First-principles data

r2SCAN+SOC + Boltzmann transport with a constant mean free path run on GaPdY (Pnma), at the r2SCAN equilibrium geometry, lattice constants ordered b < a < c (remark: not checked against measurements) finished: transverse Lorentz-force magnetoresistance Δρ/ρ (mean over three axes, B × MFP = 100 T nm) = 3.3 %, transverse Lorentz-force magnetoresistance Δρ/ρ (mean over three axes, B × MFP = 1000 T nm) = 65 %, relative resistivity change from orbital motion in a longitudinal magnetic field, averaged over three axes at Bℓ = 100 T nm = 1.2 %, relative resistivity change from orbital motion in a longitudinal magnetic field, averaged over three axes at Bℓ = 1000 T nm = 18 %
LAK + Boltzmann transport with a constant mean free path run on CoSn-type InNi, r²SCAN geometry (remark: not checked against measurements) finished: transverse Lorentz-force magnetoresistance Δρ/ρ (mean over three axes, B × MFP = 100 T nm) = 0.62 %, transverse Lorentz-force magnetoresistance Δρ/ρ (mean over three axes, B × MFP = 1000 T nm) = 20 %, relative resistivity change from orbital motion in a longitudinal magnetic field, averaged over three axes at Bℓ = 100 T nm = 0.31 %, relative resistivity change from orbital motion in a longitudinal magnetic field, averaged over three axes at Bℓ = 1000 T nm = 9.4 %
HSE06 + Boltzmann transport with a constant mean free path run on AlB2-type Ga2Ba, r²SCAN geometry (remark: not checked against measurements) finished: transverse Lorentz-force magnetoresistance Δρ/ρ (mean over three axes, B × MFP = 100 T nm) = 1.0 %, transverse Lorentz-force magnetoresistance Δρ/ρ (mean over three axes, B × MFP = 1000 T nm) = 23 %, relative resistivity change from orbital motion in a longitudinal magnetic field, averaged over three axes at Bℓ = 100 T nm = 0.21 %, relative resistivity change from orbital motion in a longitudinal magnetic field, averaged over three axes at Bℓ = 1000 T nm = 7.6 %
r2SCAN+SOC + Boltzmann transport with a constant mean free path run on Pt2Mo (Immm), relaxed using the r2SCAN functional, a the shortest axis and c the longest (remark: not checked against measurements; the lattice has imaginary phonons at 295 K in one or more functionals) finished: transverse Lorentz-force magnetoresistance Δρ/ρ (mean over three axes, B × MFP = 100 T nm) = 0.59 %, transverse Lorentz-force magnetoresistance Δρ/ρ (mean over three axes, B × MFP = 1000 T nm) = 25 %, relative resistivity change from orbital motion in a longitudinal magnetic field, averaged over three axes at Bℓ = 100 T nm = 0.34 %, relative resistivity change from orbital motion in a longitudinal magnetic field, averaged over three axes at Bℓ = 1000 T nm = 13 %
HSE06 + Boltzmann transport with a constant mean free path run on Hf3Cu4Si2 (P-62m), r2SCAN structure (remark: not checked against measurements) finished: transverse Lorentz-force magnetoresistance Δρ/ρ (mean over three axes, B × MFP = 100 T nm) = 2.4 %, transverse Lorentz-force magnetoresistance Δρ/ρ (mean over three axes, B × MFP = 1000 T nm) = 63 %, relative resistivity change from orbital motion in a longitudinal magnetic field, averaged over three axes at Bℓ = 100 T nm = 0.92 %, relative resistivity change from orbital motion in a longitudinal magnetic field, averaged over three axes at Bℓ = 1000 T nm = 15 %
r2SCAN+SOC + Boltzmann transport with a constant mean free path run on Zr5Rh2In4 (Pbam), r2SCAN structure, axes c < a < b (remark: not checked against measurements) finished: transverse Lorentz-force magnetoresistance Δρ/ρ (mean over three axes, B × MFP = 100 T nm) = 5.7 %, transverse Lorentz-force magnetoresistance Δρ/ρ (mean over three axes, B × MFP = 1000 T nm) = 170 %, relative resistivity change from orbital motion in a longitudinal magnetic field, averaged over three axes at Bℓ = 100 T nm = 1.6 %, relative resistivity change from orbital motion in a longitudinal magnetic field, averaged over three axes at Bℓ = 1000 T nm = 17 %
PBEsol + Boltzmann transport with a constant mean free path run on PtCaGe (Pnma), at the r2SCAN equilibrium geometry, lattice constants ordered b < a < c (remark: not checked against measurements) finished: transverse Lorentz-force magnetoresistance Δρ/ρ (mean over three axes, B × MFP = 100 T nm) = 2.2 %, transverse Lorentz-force magnetoresistance Δρ/ρ (mean over three axes, B × MFP = 1000 T nm) = 39 %, relative resistivity change from orbital motion in a longitudinal magnetic field, averaged over three axes at Bℓ = 100 T nm = 0.86 %, relative resistivity change from orbital motion in a longitudinal magnetic field, averaged over three axes at Bℓ = 1000 T nm = 18 %
LAK + Boltzmann transport with a constant mean free path run on rock-salt lutetium monotelluride, r²SCAN geometry (remark: not checked against measurements; without dispersion, so weakly bound layers or chains may lie too far apart; the lattice has imaginary phonons at 295 K in one or more functionals) finished: transverse Lorentz-force magnetoresistance Δρ/ρ (mean over three axes, B × MFP = 100 T nm) = 0.80 %, transverse Lorentz-force magnetoresistance Δρ/ρ (mean over three axes, B × MFP = 1000 T nm) = 14 %, relative resistivity change from orbital motion in a longitudinal magnetic field, averaged over three axes at Bℓ = 100 T nm = 0.47 %, relative resistivity change from orbital motion in a longitudinal magnetic field, averaged over three axes at Bℓ = 1000 T nm = 3.4 %
r2SCAN+SOC + Boltzmann transport with a constant mean free path run on Ni2Mo3N (P4132), r²SCAN geometry (remark: not checked against measurements) finished: transverse Lorentz-force magnetoresistance Δρ/ρ (mean over three axes, B × MFP = 100 T nm) = 3.4 %, transverse Lorentz-force magnetoresistance Δρ/ρ (mean over three axes, B × MFP = 1000 T nm) = 73 %, relative resistivity change from orbital motion in a longitudinal magnetic field, averaged over three axes at Bℓ = 100 T nm = 1.6 %, relative resistivity change from orbital motion in a longitudinal magnetic field, averaged over three axes at Bℓ = 1000 T nm = 20 %
r2SCAN+SOC + Boltzmann transport with a constant mean free path run on InAg2Sc (Fm-3m), r²SCAN geometry (remark: not checked against measurements) finished: transverse Lorentz-force magnetoresistance Δρ/ρ (mean over three axes, B × MFP = 100 T nm) = 1.2 %, transverse Lorentz-force magnetoresistance Δρ/ρ (mean over three axes, B × MFP = 1000 T nm) = 48 %, relative resistivity change from orbital motion in a longitudinal magnetic field, averaged over three axes at Bℓ = 100 T nm = 0.66 %, relative resistivity change from orbital motion in a longitudinal magnetic field, averaged over three axes at Bℓ = 1000 T nm = 13 %
r2SCAN + Boltzmann transport with a constant mean free path run on Al3Zr3C5 (P63/mmc), r²SCAN geometry (remark: not checked against measurements) finished: transverse Lorentz-force magnetoresistance Δρ/ρ (mean over three axes, B × MFP = 100 T nm) = 0.77 %, transverse Lorentz-force magnetoresistance Δρ/ρ (mean over three axes, B × MFP = 1000 T nm) = 46 %, relative resistivity change from orbital motion in a longitudinal magnetic field, averaged over three axes at Bℓ = 100 T nm = 0.020 %, relative resistivity change from orbital motion in a longitudinal magnetic field, averaged over three axes at Bℓ = 1000 T nm = 0.77 %
r2SCAN+SOC + Boltzmann transport with a constant mean free path run on InNiLa (P-62m), r²SCAN geometry (remark: not checked against measurements) finished: transverse Lorentz-force magnetoresistance Δρ/ρ (mean over three axes, B × MFP = 100 T nm) = 2.3 %, transverse Lorentz-force magnetoresistance Δρ/ρ (mean over three axes, B × MFP = 1000 T nm) = 64 %, relative resistivity change from orbital motion in a longitudinal magnetic field, averaged over three axes at Bℓ = 100 T nm = 1.2 %, relative resistivity change from orbital motion in a longitudinal magnetic field, averaged over three axes at Bℓ = 1000 T nm = 25 %
PBEsol + Boltzmann transport with a constant mean free path run on NiH (nickel monohydride) (Fm-3m), r²SCAN geometry (remark: not checked against measurements) finished: transverse Lorentz-force magnetoresistance Δρ/ρ (mean over three axes, B × MFP = 100 T nm) = 0.060 %, transverse Lorentz-force magnetoresistance Δρ/ρ (mean over three axes, B × MFP = 1000 T nm) = 3.5 %, relative resistivity change from orbital motion in a longitudinal magnetic field, averaged over three axes at Bℓ = 100 T nm = 0.087 %, relative resistivity change from orbital motion in a longitudinal magnetic field, averaged over three axes at Bℓ = 1000 T nm = 7.6 %
PBEsol + Boltzmann transport with a constant mean free path run on SnZnLa (P63/mmc), r²SCAN geometry (remark: not checked against measurements) finished: transverse Lorentz-force magnetoresistance Δρ/ρ (mean over three axes, B × MFP = 100 T nm) = 1.4 %, transverse Lorentz-force magnetoresistance Δρ/ρ (mean over three axes, B × MFP = 1000 T nm) = 66 %, relative resistivity change from orbital motion in a longitudinal magnetic field, averaged over three axes at Bℓ = 100 T nm = 0.27 %, relative resistivity change from orbital motion in a longitudinal magnetic field, averaged over three axes at Bℓ = 1000 T nm = 6.7 %
LAK + Boltzmann transport with a constant mean free path run on La5RuPb3 (P63/mcm), r2SCAN structure (remark: not checked against measurements) finished: transverse Lorentz-force magnetoresistance Δρ/ρ (mean over three axes, B × MFP = 100 T nm) = 4.3 %, transverse Lorentz-force magnetoresistance Δρ/ρ (mean over three axes, B × MFP = 1000 T nm) = 110 %, relative resistivity change from orbital motion in a longitudinal magnetic field, averaged over three axes at Bℓ = 100 T nm = 2.4 %, relative resistivity change from orbital motion in a longitudinal magnetic field, averaged over three axes at Bℓ = 1000 T nm = 40 %
r2SCAN+SOC + Boltzmann transport with a constant mean free path run on AgBiO3 (silver bismuthate) (R-3), r²SCAN geometry (remark: not checked against measurements; its Fermi surface is small, so slight doping could change this greatly) finished: transverse Lorentz-force magnetoresistance Δρ/ρ (mean over three axes, B × MFP = 100 T nm) = 0.90 %, transverse Lorentz-force magnetoresistance Δρ/ρ (mean over three axes, B × MFP = 1000 T nm) = 43 %, relative resistivity change from orbital motion in a longitudinal magnetic field, averaged over three axes at Bℓ = 100 T nm = 0.34 %, relative resistivity change from orbital motion in a longitudinal magnetic field, averaged over three axes at Bℓ = 1000 T nm = 10 %
HSE06 + Boltzmann transport with a constant mean free path run on LaIrSi (P213), r2SCAN structure (remark: not checked against measurements) finished: transverse Lorentz-force magnetoresistance Δρ/ρ (mean over three axes, B × MFP = 100 T nm) = 0.77 %, transverse Lorentz-force magnetoresistance Δρ/ρ (mean over three axes, B × MFP = 1000 T nm) = 37 %, relative resistivity change from orbital motion in a longitudinal magnetic field, averaged over three axes at Bℓ = 100 T nm = 0.35 %, relative resistivity change from orbital motion in a longitudinal magnetic field, averaged over three axes at Bℓ = 1000 T nm = 8.5 %
LAK + Boltzmann transport with a constant mean free path run on Sn2Cu2Ca (C2/m), structure optimized with r2SCAN, axes chosen so that a > c > b (remark: not checked against measurements) finished: transverse Lorentz-force magnetoresistance Δρ/ρ (mean over three axes, B × MFP = 100 T nm) = 1.2 %, transverse Lorentz-force magnetoresistance Δρ/ρ (mean over three axes, B × MFP = 1000 T nm) = 33 %, relative resistivity change from orbital motion in a longitudinal magnetic field, averaged over three axes at Bℓ = 100 T nm = 0.46 %, relative resistivity change from orbital motion in a longitudinal magnetic field, averaged over three axes at Bℓ = 1000 T nm = 14 %
r2SCAN+SOC + Boltzmann transport with a constant mean free path run on Ca5Pd6Ge6 (Im-3m), r2SCAN structure (remark: not checked against measurements) finished: transverse Lorentz-force magnetoresistance Δρ/ρ (mean over three axes, B × MFP = 100 T nm) = 2.2 %, transverse Lorentz-force magnetoresistance Δρ/ρ (mean over three axes, B × MFP = 1000 T nm) = 57 %, relative resistivity change from orbital motion in a longitudinal magnetic field, averaged over three axes at Bℓ = 100 T nm = 0.97 %, relative resistivity change from orbital motion in a longitudinal magnetic field, averaged over three axes at Bℓ = 1000 T nm = 12 %
r2SCAN+SOC + Boltzmann transport with a constant mean free path run on InPtLu (P-62m), r²SCAN geometry (remark: not checked against measurements) finished: transverse Lorentz-force magnetoresistance Δρ/ρ (mean over three axes, B × MFP = 100 T nm) = 2.6 %, transverse Lorentz-force magnetoresistance Δρ/ρ (mean over three axes, B × MFP = 1000 T nm) = 50 %, relative resistivity change from orbital motion in a longitudinal magnetic field, averaged over three axes at Bℓ = 100 T nm = 0.85 %, relative resistivity change from orbital motion in a longitudinal magnetic field, averaged over three axes at Bℓ = 1000 T nm = 16 %
r2SCAN + Boltzmann transport with a constant mean free path run on La2CCl (R-3m), r²SCAN geometry (remark: not checked against measurements) finished: transverse Lorentz-force magnetoresistance Δρ/ρ (mean over three axes, B × MFP = 100 T nm) = 0.30 %, transverse Lorentz-force magnetoresistance Δρ/ρ (mean over three axes, B × MFP = 1000 T nm) = 17 %, relative resistivity change from orbital motion in a longitudinal magnetic field, averaged over three axes at Bℓ = 100 T nm = 0.12 %, relative resistivity change from orbital motion in a longitudinal magnetic field, averaged over three axes at Bℓ = 1000 T nm = 5.8 %
HSE06 + Boltzmann transport with a constant mean free path run on Cd2PdLa (Cmcm), r2SCAN-optimized geometry with lattice parameters a < c < b (remark: not checked against measurements) finished: transverse Lorentz-force magnetoresistance Δρ/ρ (mean over three axes, B × MFP = 100 T nm) = 2.7 %, transverse Lorentz-force magnetoresistance Δρ/ρ (mean over three axes, B × MFP = 1000 T nm) = 69 %, relative resistivity change from orbital motion in a longitudinal magnetic field, averaged over three axes at Bℓ = 100 T nm = 1.3 %, relative resistivity change from orbital motion in a longitudinal magnetic field, averaged over three axes at Bℓ = 1000 T nm = 24 %
HSE06 + Boltzmann transport with a constant mean free path run on PbBa (Cmcm), geometry optimized at the r²SCAN level, axis convention c < a < b (remark: not checked against measurements) finished: transverse Lorentz-force magnetoresistance Δρ/ρ (mean over three axes, B × MFP = 100 T nm) = 1.5 %, transverse Lorentz-force magnetoresistance Δρ/ρ (mean over three axes, B × MFP = 1000 T nm) = 91 %, relative resistivity change from orbital motion in a longitudinal magnetic field, averaged over three axes at Bℓ = 100 T nm = 0.43 %, relative resistivity change from orbital motion in a longitudinal magnetic field, averaged over three axes at Bℓ = 1000 T nm = 8.9 %
r2SCAN+SOC + Boltzmann transport with a constant mean free path run on CsCl-type AgSc, r²SCAN geometry (remark: not checked against measurements) finished: transverse Lorentz-force magnetoresistance Δρ/ρ (mean over three axes, B × MFP = 100 T nm) = 0.86 %, transverse Lorentz-force magnetoresistance Δρ/ρ (mean over three axes, B × MFP = 1000 T nm) = 20 %, relative resistivity change from orbital motion in a longitudinal magnetic field, averaged over three axes at Bℓ = 100 T nm = 0.24 %, relative resistivity change from orbital motion in a longitudinal magnetic field, averaged over three axes at Bℓ = 1000 T nm = 5.4 %
r2SCAN + Boltzmann transport with a constant mean free path run on In3Ir (P42/mnm), r²SCAN geometry (remark: not checked against measurements) finished: transverse Lorentz-force magnetoresistance Δρ/ρ (mean over three axes, B × MFP = 100 T nm) = 3.1 %, transverse Lorentz-force magnetoresistance Δρ/ρ (mean over three axes, B × MFP = 1000 T nm) = 100 %, relative resistivity change from orbital motion in a longitudinal magnetic field, averaged over three axes at Bℓ = 100 T nm = 2.1 %, relative resistivity change from orbital motion in a longitudinal magnetic field, averaged over three axes at Bℓ = 1000 T nm = 43 %
HSE06 + Boltzmann transport with a constant mean free path run on β-BiPd, at the r2SCAN equilibrium geometry, lattice constants ordered b < a < c (remark: not checked against measurements) finished: transverse Lorentz-force magnetoresistance Δρ/ρ (mean over three axes, B × MFP = 100 T nm) = 2.8 %, transverse Lorentz-force magnetoresistance Δρ/ρ (mean over three axes, B × MFP = 1000 T nm) = 54 %, relative resistivity change from orbital motion in a longitudinal magnetic field, averaged over three axes at Bℓ = 100 T nm = 1.2 %, relative resistivity change from orbital motion in a longitudinal magnetic field, averaged over three axes at Bℓ = 1000 T nm = 17 %
PBEsol + Boltzmann transport with a constant mean free path run on In5CoY (P4/mmm), r²SCAN geometry (remark: not checked against measurements) finished: transverse Lorentz-force magnetoresistance Δρ/ρ (mean over three axes, B × MFP = 100 T nm) = 1.6 %, transverse Lorentz-force magnetoresistance Δρ/ρ (mean over three axes, B × MFP = 1000 T nm) = 41 %, relative resistivity change from orbital motion in a longitudinal magnetic field, averaged over three axes at Bℓ = 100 T nm = 0.48 %, relative resistivity change from orbital motion in a longitudinal magnetic field, averaged over three axes at Bℓ = 1000 T nm = 9.3 %
PBEsol + Boltzmann transport with a constant mean free path run on La2TeI2 (R-3m), r²SCAN geometry (remark: not checked against measurements; without dispersion, so weakly bound layers or chains may lie too far apart) finished: transverse Lorentz-force magnetoresistance Δρ/ρ (mean over three axes, B × MFP = 100 T nm) = 2.5 %, transverse Lorentz-force magnetoresistance Δρ/ρ (mean over three axes, B × MFP = 1000 T nm) = 88 %, relative resistivity change from orbital motion in a longitudinal magnetic field, averaged over three axes at Bℓ = 100 T nm = 3.8 %, relative resistivity change from orbital motion in a longitudinal magnetic field, averaged over three axes at Bℓ = 1000 T nm = 94 %
PBEsol + Boltzmann transport with a constant mean free path run on TlTi2C (P63/mmc), r²SCAN geometry (remark: not checked against measurements) finished: transverse Lorentz-force magnetoresistance Δρ/ρ (mean over three axes, B × MFP = 100 T nm) = 1.1 %, transverse Lorentz-force magnetoresistance Δρ/ρ (mean over three axes, B × MFP = 1000 T nm) = 36 %, relative resistivity change from orbital motion in a longitudinal magnetic field, averaged over three axes at Bℓ = 100 T nm = 0.18 %, relative resistivity change from orbital motion in a longitudinal magnetic field, averaged over three axes at Bℓ = 1000 T nm = 4.1 %
HSE06 + Boltzmann transport with a constant mean free path run on ZrCu2P2 (P-3m1), r2SCAN structure (remark: not checked against measurements) finished: transverse Lorentz-force magnetoresistance Δρ/ρ (mean over three axes, B × MFP = 100 T nm) = 2.6 %, transverse Lorentz-force magnetoresistance Δρ/ρ (mean over three axes, B × MFP = 1000 T nm) = 96 %, relative resistivity change from orbital motion in a longitudinal magnetic field, averaged over three axes at Bℓ = 100 T nm = 1.2 %, relative resistivity change from orbital motion in a longitudinal magnetic field, averaged over three axes at Bℓ = 1000 T nm = 30 %
LAK + Boltzmann transport with a constant mean free path run on Zn7Ta6 (R-3m), r²SCAN geometry (remark: not checked against measurements) finished: transverse Lorentz-force magnetoresistance Δρ/ρ (mean over three axes, B × MFP = 100 T nm) = 3.9 %, transverse Lorentz-force magnetoresistance Δρ/ρ (mean over three axes, B × MFP = 1000 T nm) = 94 %, relative resistivity change from orbital motion in a longitudinal magnetic field, averaged over three axes at Bℓ = 100 T nm = 1.7 %, relative resistivity change from orbital motion in a longitudinal magnetic field, averaged over three axes at Bℓ = 1000 T nm = 28 %
LAK + Boltzmann transport with a constant mean free path run on maslovite (PtBiTe), r²SCAN geometry (remark: not checked against measurements; without dispersion, so weakly bound layers or chains may lie too far apart) finished: transverse Lorentz-force magnetoresistance Δρ/ρ (mean over three axes, B × MFP = 100 T nm) = 1.3 %, transverse Lorentz-force magnetoresistance Δρ/ρ (mean over three axes, B × MFP = 1000 T nm) = 45 %, relative resistivity change from orbital motion in a longitudinal magnetic field, averaged over three axes at Bℓ = 100 T nm = 0.74 %, relative resistivity change from orbital motion in a longitudinal magnetic field, averaged over three axes at Bℓ = 1000 T nm = 28 %